r²SCAN+rVV10 gives RbSrBiBr6 (space group P-31c) a Bader volume averaged over Rb sites of 29.7 Å3, a Bader volume averaged over Sr sites of 19.7 Å3, a Bader volume averaged over Bi sites of 22.0 Å3 and a Bader volume averaged over Br sites of 45.0 Å3.
r2SCAN predicts that Sc<sub>6</sub>PtAs<sub>2</sub> (space group P-62m) has a real relative permittivity (n² − k²) at 633 nm of -2.2 and a dielectric loss factor ε″ at 633 nm wavelength of 13.
r²SCAN+U+rVV10 gives SrIn<sub>2</sub>TiF<sub>8</sub> (space group P2/m) an electron band mass of 3.50 m_0.
r2SCAN predicts that BaNi<sub>2</sub>Sb<sub>2</sub> (space group C2/m) has a n(Ba 5p) per atom summed over filled states of 6.0, a DOS-weighted average of E − E<sub>F</sub> over occupied Ba 5p states of -13.78 eV, a n(Ni 3d) per atom summed over filled states of 9.0, a DOS-weighted average of E − E<sub>F</sub> over occupied Ni 3d states of -1.79 eV, a n(Sb 5s) per atom summed over filled states of 1.7 and a DOS-weighted average of E − E<sub>F</sub> over occupied Sb 5s states of -9.78 eV.